First-principles data

ωB97X-D3(BJ) run on gaseous CuH(dmap)⁺, singlet, rearranged, cation of: (1-dimethylamino-2-propoxo)hydridocopper finished: zero-point energy = 5.064 eV